DFT results

orthorhombic Zr4SiC2 in No. 63, (130) facet; r²SCAN; surface energy: 1.8 J/m²
cubic CuAu3 in No. 221, (221) facet; r²SCAN; surface energy: 1.1 J/m²
orthorhombic Zr3N4 in No. 62, (302) facet; r²SCAN (remark: may be polar); surface energy: 1.9 J/m²
MgBeSn2As4 in I-4, (102) surface; r2SCAN+rVV10; surface energy: 0.9 J/m²
Rh3Cu2Sb in P-62m, (10-10) surface; r2SCAN+rVV10; surface energy: 2.1 J/m²
Sc3HfSi8 in Pmm2, (101) surface; LDA; surface energy: 1.8 J/m²
monoclinic Ta11RuSi24 in No. 5, (11-1) facet; r²SCAN; surface energy: 2.0 J/m²
orthorhombic VNiB in No. 62, (001) facet, spin polarisation off; r²SCAN; surface energy: 3.6 J/m²
η-Nb3Ni2Si, (111) facet, spin polarisation off; r²SCAN; surface energy: 2.6 J/m²
triclinic Ti4Ta2Nb5 in No. 2, (102) facet; r²SCAN; surface energy: 2.1 J/m²
cubic Hf6Ni8Be15 in No. 225, (110) facet, spin polarisation off; r²SCAN; surface energy: 2.5 J/m²
triclinic TiNbSbO6 in No. 2, (001) facet; r²SCAN; surface energy: 0.5 J/m²